First-principles data

Compound & Space group & Case & Functional & Result \\
\hline
PdNiSn & P4/nmm & - & DFT (r2SCAN) & density of states within about 0.2 eV of the Fermi energy 0.247 states/eV per atom \\
CsRb$_{3}$Pd$_{2}$H$_{8}$ & P-4 & under 4 GPa & hybrid DFT (HSE06) & unit cell dimension a 5.668 Å; lattice parameter c 7.963 Å; ρ 3.961 g cm⁻³; average nearest-neighbor distance 1.977 Å; shortest Cs–neighbor distance in the first coordination shell 2.864 Å; largest Cs–ligand distance in the first coordination shell 2.947 Å \\